Within ωB97M-V//ωB97X-D3(BJ), the gas-phase dissociative ionization e⁻ + B(CF3)3 → B(CF3)2 + CF3⁺ + 2 e⁻ (remark: not checked against measurements) is found to have a thermochemical threshold at 0 K of 13.36 eV.
Within rev-vdW-DF2, AlEt3 adsorbed on Mo(110), with half a layer of O in threefold hollows (2×1) (molecular adsorbate, areal density 0.89 nm⁻²) (remark: not checked against measurements; counts from the monomer, though the vapour can be largely dimers; at best metastable, as a reacted form is lower in r2SCAN+rVV10) is found to have an adsorption energy, defined as E(adsorbate/surface) − E(surface) − E(free adsorbate) of -1.53 eV.
one Ir atom on a free-standing 1H-WS₂ sheet with a WS3 vacancy complex cut from the top side, three S neighbours of the missing W being absent (binding site reached from above, in-plane periodic sheet, 77 atoms per cell excluding the adatom) was studied in r2SCAN+rVV10, where its highest occupied eigenvalue aligned to the electrostatic vacuum potential on the atom's side equals -5.58 eV and its LUMO level, with the atom-side vacuum level as zero equals -5.24 eV.
An N atom (in C4H12N2Sn, which has no bond to the surface; bonded to 2 C and Sn; one of 2 alike) of reacted Sn(NMe2)4 (split into C7H21N3Sn (with CH3 from the slab, with no bond to the surface) and C2H6N (on Si)) on CH₃-terminated α-cristobalite SiO₂(101) (4.9 Si-CH₃/nm²) (surface coverage 0.61 nm⁻²) was studied in HSE06 ΔSCF on r2SCAN+rVV10 geometries (remark: its lab check passed, but had no case like this; other products may be lower), where its N 1s binding energy (referenced to the vacuum level of the adsorbate-free surface, calibrated to one measured line) equals 402.02 eV.
Br-covered Cu(100) at a coverage of 7.9 Br atoms/nm², starting from the clean surface (surface unit cell of 1.01 nm²) was studied in RPBE//r2SCAN+rVV10 (remark: r2SCAN+rVV10 missed its lab check on level shifts), where its work function equals 4.77 eV and its ΔΦ relative to the unmodified surface equals 0.43 eV.
SiH₂CH₃ on Ni-terminated δ-Ni₂Si(100), axes b < a < c was studied in r2SCAN+rVV10//rev-vdW-DF2 (remark: the same calculation in rev-vdW-DF2 missed its lab check), where its energy of formation from CH₄(g), SiH₄(g) and H₂(g) equals -2.05 eV.
Within HSE06 ΔSCF on r2SCAN+rVV10 geometries, a C atom (in C9H24HfN3; bonded to 2 H, N and C; one of 3 alike) of the adsorbed product of the step O-H* + Hf(NEtMe)4 → O-Hf(NEtMe)3* + HNEtMe on hydroxylated (111) surface of bixbyite-type In₂O₃ with a bridging OH coverage of 3.4 nm⁻² (surface coverage 0.56 nm⁻²) (remark: its lab check passed, but had no case like this; the product may have lower forms) is found to have a C 1s binding energy (referenced to the vacuum level of the adsorbate-free surface, calibrated to one measured line) of 289.38 eV.
Within HSE06, O on Sn's site in free-standing monolayer SnO (remark: the same atoms are lower as another defect; such values missed their lab check) is found to have a (1+/0) donor level above the valence band of 0.23 eV, a (1+/0) donor level below the conduction band of 3.76 eV, a CTL (+1/0) w.r.t. vacuum of -5.87 eV, a (0/1−) acceptor level above the valence band of 1.53 eV, a (0/1−) acceptor level below the conduction band of 2.46 eV and a CTL (0/-1) w.r.t. vacuum of -4.57 eV.